{"formula": "Sc3RhPdPtGa3", "sg": "P-6", "xc": "r2SCAN meta-GGA", "formation energy [eV per atom]": -0.99}